Computed values

r2SCAN+rVV10 gives SnCaCl4 in C2/m (remark: doubtful) a hole effective mass mh* harmonically averaged over directions of 1.100 m₀.

GGA-PBEsol predicts that an ultrathin sheet of PbI2 has a hole effective mass mh* harmonically averaged over directions of 1.131 m₀.

AM05 predicts that ScKTe2 in R-3m has a hole effective mass mh* harmonically averaged over directions of 0.272 m₀, a polycrystalline shear modulus in the Voigt-Reuss-Hill approximation of 18.73 GPa, an E_Hill of 46.67 GPa, a C11 of 58.87 GPa and a C12 of 16.06 GPa.

GGA-PBEsol predicts that AlGaZnS4 in I-4 (at 2 GPa) has a hole effective mass mh* harmonically averaged over directions of 0.479 m₀.

GGA-PBEsol predicts that Pb7Se3Te4 in R3m (remark: doubtful) has a hole effective mass mh* harmonically averaged over directions of 0.116 m₀.

GGA-PBEsol predicts that In4P3As in R3m (remark: doubtful: the gap is so narrow that the bands may be inverted) has a hole effective mass mh* harmonically averaged over directions of 0.059 m₀.

DFT-LDA gives C10Br8N2 in P2_1/c a hole effective mass mh* harmonically averaged over directions of 2.961 m₀.

WC gives VNbIn2O8 in P2 (remark: doubtful) a hole effective mass mh* harmonically averaged over directions of 1.246 m₀.

r2SCAN meta-GGA gives BiFeTe in P2_1/c (keeping the FeSbTe lattice) a hole effective mass mh* harmonically averaged over directions of 0.461 m₀.

PBEsol+D4 gives Zn5Be2S7 in R3m (+3% biaxial strain parallel to (0001)) a hole effective mass mh* harmonically averaged over directions of 0.517 m₀, an E_strained − E_unstrained of 15.85 meV/atom and a ⟨σ∥⟩ (tension positive) of 4.657 GPa.

GGA-PBEsol predicts that Al2InP2As in Imm2 has a hole effective mass mh* harmonically averaged over directions of 0.250 m₀.

GGA-PBEsol gives KFr3Br4 in Cmmm (+3% axial strain along [010] at fixed cross-section) (remark: doubtful) a hole effective mass mh* harmonically averaged over directions of 1.222 m₀.

GGA-PBEsol gives Na4KI5 in Immm a hole effective mass mh* harmonically averaged over directions of 0.806 m₀, a polycrystalline shear modulus in the Voigt-Reuss-Hill approximation of 8.22 GPa, an E_Hill of 21.00 GPa, a νH of 0.277 and an aggregate compressional wave velocity VP of 2.706 km s⁻¹.

r2SCAN meta-GGA predicts that RaSb2O6 in P-31m (remark: doubtful) has a hole effective mass mh* harmonically averaged over directions of 1.942 m₀.

r2SCAN meta-GGA predicts that SrCaF4 in P4/mmm (-1% biaxial strain in the (001) plane) (remark: doubtful) has a hole effective mass mh* harmonically averaged over directions of 2.332 m₀.

GGA-PBEsol gives Zn2Mg2SSe2Te in Amm2 a hole effective mass mh* harmonically averaged over directions of 0.309 m₀ and a median optical transition energy of 5.320 eV.

GGA-PBEsol gives Sr3CaO4 in Pm-3m a hole effective mass mh* harmonically averaged over directions of 0.852 m₀.

GGA-PBEsol gives AlAgSe2 in Pna2_1 a hole effective mass mh* harmonically averaged over directions of 0.382 m₀.

r2SCAN meta-GGA gives CaBPO5 in P3_121 a hole effective mass mh* harmonically averaged over directions of 1.365 m₀.

AM05 gives TaNaO3 in Cmmm a hole effective mass mh* harmonically averaged over directions of 2.086 m₀.

GGA-PBEsol gives MgSc2SnO6 in R3 (remark: doubtful) a hole effective mass mh* harmonically averaged over directions of 5.242 m₀.

r2SCAN meta-GGA predicts that ZnMgRb2F6 in Fm-3m (remark: doubtful) has a hole effective mass mh* harmonically averaged over directions of 5.085 m₀.

HSE06 hybrid DFT predicts that SnIn2CaO6 in R-3 (remark: doubtful) has a hole effective mass mh* harmonically averaged over directions of 1.560 m₀.

r2SCAN meta-GGA gives BiSr2SbO6 in R-3 a hole effective mass mh* harmonically averaged over directions of 1.050 m₀ and a median optical transition energy of 7.531 eV.

GLLB-SC predicts that TaCs3Se4 in I-42m (at 1.5 GPa) has a hole effective mass mh* harmonically averaged over directions of 1.870 m₀.

GGA-PBEsol gives CaSe2 in Pna2_1 a hole effective mass mh* harmonically averaged over directions of 0.356 m₀.

r2SCAN+D3(BJ)-ATM gives Ga2Si2S5O in Cm a hole effective mass mh* harmonically averaged over directions of 0.738 m₀.

DFT-LDA gives AsCl5 in P2_1/c (keeping the SbCl5 lattice) (remark: doubtful) a hole effective mass mh* harmonically averaged over directions of 5.330 m₀.

r2SCAN+D3(BJ) gives CaSrP4O8 in Cm a hole effective mass mh* harmonically averaged over directions of 1.199 m₀ and a median optical transition energy of 8.436 eV.

r2SCAN meta-GGA predicts that Hg2Mg3STe4 in R3m has a hole effective mass mh* harmonically averaged over directions of 0.239 m₀, a polycrystalline shear modulus in the Voigt-Reuss-Hill approximation of 14.12 GPa, an E_Hill of 37.96 GPa, a C11 of 64.29 GPa and a C12 of 31.31 GPa.

DFT-LDA gives AuCl3 in P21/c (+0.5% biaxial strain in the (001) plane) (remark: doubtful) a hole effective mass mh* harmonically averaged over directions of 3.055 m₀.

AK13 predicts that NO2 in P-1 (remark: doubtful) has a hole effective mass mh* harmonically averaged over directions of 3.015 m₀.